{"formula": "Pnnm PtO2(100) on P213 RuSi(100)", "xc": "r2SCAN+rVV10 with HSE06 band edges", "valence offset (film less substrate) [eV]": -0.86, "conduction offset (film less substrate) [eV]": 0.55}